With DFT-PBEsol, we obtain for Co3Si(221) (space group Cmcm, orthorhombic) an electron work function of 5.10 eV.